Simulation summary

orthorhombic PbMg$_2$S$_2$Se in Cmc2$_1$, orthorhombic
functional: GGA-PBEsol
formation energy per atom: -1.03 eV atom⁻¹

cubic NbOsSb in F-43m, cubic
functional: GAM
formation energy per atom: 0.08 eV atom⁻¹